a free-standing (0001) film of 4 cation layers cut from hexagonal (P-3m1) La2O3, indexed on a 3.9 × 3.9 × 6.1 Å cell, 2×2 cell, with 1 H2O taken up on each face per 53 Å² cell; r2SCAN+rVV10 (remark: not checked against measurements; it may have no barrier to the lower form; only metastable); average M–OH bond length for surface OH coordinated to 3 cations 2.62 angstrom; avg. OH Bader charge (at the surface, bound to 3 cations) -0.78 e
Mo in Im-3m, ordered alloy with Si substituting for 1 of 16 Mo atoms, neutral Mo15Si supercell, space group Pm-3m, uniaxial tension along [100], transverse stresses relaxed; DFT (r2SCAN) (remark: not checked against measurements; earlier instabilities weren't tested); ideal strength in tension (first peak of the true stress vs. strain curve) 26.3 GPa; engineering strain corresponding to the ideal tensile strength 12.5 %; change in ideal tensile strength relative to the pure host -16.8 %
amorphous InZnO_x (In/Zn = 2/1), O atom (bonded to 3 In and 1 Zn; 3.66 Å from the defect) at interstitial H (charge +1; as a hydroxyl; nearest metals In at 2.6 Å, In at 2.7 Å, In at 2.7 Å, Zn at 2.8 Å and In at 2.9 Å); LAK on r2SCAN geometries (remark: such values missed their lab check; a learned potential made the glass; includes a lasting rearrangement of the glass); C_Q (e²qQ/h) of ¹⁷O 2.12 MHz
Au in Fm-3m, silicon diffusion by exchange with a vacancy, substitutional on the Au site, paired with V_Au; RPBE on r2SCAN geometries (remark: the same calculation in r2SCAN missed its lab check on differences between solutes); intrinsic diffusion activation energy (equilibrium vacancies) 0.18 eV; extrinsic diffusion activation energy (fixed vacancy concentration) -0.11 eV
amorphous InGaO_x (In/Ga = 2/1), Ga atom (bonded to 5 O at 1.85 to 2.26 Å), no defects, quench #5; HSE06 on r2SCAN geometries (remark: such values missed their lab check; a learned potential made the glass); ⁷¹Ga NMR quadrupolar coupling parameter C_Q 15.3 MHz
quartz (SiO2) in P3_221, C_Si–Ga_Si, most stable configuration of each charge state; hybrid DFT (HSE06) (remark: not checked against measurements); lowest principal value of the elastic dipole tensor for q = -1, EF = E_VBM (positive = expansive) -7.7 eV; P2 (principal elastic dipole components ordered P1 ≤ P2 ≤ P3, positive = expansive), q = -1, EF = E_VBM -5.6 eV; P_max(q = -1, EF = E_VBM), largest eigenvalue of the elastic dipole tensor (positive = expansion) 0.3 eV
amorphous InGaO_x (In/Ga = 1/1), O atom (bonded to 1 In and 2 Ga; 3.45 Å from the defect) at interstitial H (charge +1; as a hydroxyl; nearest metals In at 2.6 Å, In at 2.6 Å, In at 3.0 Å, In at 3.4 Å and In at 3.4 Å); DFT (r2SCAN) (remark: such values missed their lab check; a learned potential made the glass); C_Q (e²qQ/h) of ¹⁷O 6.78 MHz; quadrupolar asymmetry 0.33
amorphous Ga-Zn oxide (Ga:Zn = 2:1), O atom (bonded to 1 Ga and 2 Zn; 2.80 Å from the defect) at an O vacancy (charge 0; the missing O was bonded to 2 Ga and 1 Zn; nearest metals Ga at 1.5 Å, Ga at 1.6 Å, Zn at 3.3 Å, Ga at 3.3 Å and Ga at 3.5 Å); LAK on r2SCAN geometries (remark: such values missed their lab check; a learned potential made the glass); C_Q (e²qQ/h) of ¹⁷O 4.44 MHz
monoclinic HfO2, S_O–S_O, +1 charge state, spin-1/2, at O sites with 3 and 3 Hf neighbors at average distances of 2.08 and 2.08 Å respectively, near-C1 symmetry; PBEsol on HSE06 geometries (remark: this charge is never the stable one); net spin magnetization summed over all Hf sites 0.10 electrons; net spin magnetization summed over all O sites 0.18 electrons; net spin magnetization summed over all S sites 0.71 electrons
reactant complex of the gas-phase oxidative addition Cu(acac) + NH3 → CuH(acac)(NH2), singlet; acac: acetylacetonate; r2SCAN-D4//ωB97X-D3(BJ) (remark: not checked against measurements); enthalpy relative to the separated reactants at 298 K -123.0 kJ mol⁻¹
clean α-Al2O3(0001) surface, band of the Si-O stretch of O bonded to three Al and Si (mixed with the symmetric Al-O stretch of O bonded to three Al and Si; one mode per cell) at the reacting site after the step SiMe3(NMe2) → SiMe3* + NMe2*, computational cell 1.4 nm² in area; rev-vdW-DF2 (remark: not checked against measurements; other bonds also changed, which the equation doesn't show; the product may have lower forms; less sure, as it couples to atoms that were held); infrared intensity per cell for polarization perpendicular to the surface 110 km/mol
SiO2 on biaxially strained Si0.5Ge0.5(001) (in-plane lattice constant of Si), Si dangling bond (backed by two Si and one Ge, a model of the Pb1 centre) with added H near the interface, d_int = 1.0 Å (in Si0.5Ge0.5, from interface #1); hybrid DFT (HSE06) (remark: one site in one model; a lower structure may be missing; this method missed its lab check); Eb,H (positive if bound) w.r.t. interstitial H 8.4 Å into Si0.5Ge0.5 at EF = EV(Si0.5Ge0.5) 2.38 eV; binding energy of H (positive for bound) referenced to the H interstitial 8.4 Å deep in Si0.5Ge0.5, EF at midgap of Si0.5Ge0.5 2.48 eV; hydrogen binding energy (> 0 if bound) relative to the interstitial 8.4 Å within Si0.5Ge0.5, EF at the CBM of Si0.5Ge0.5 1.89 eV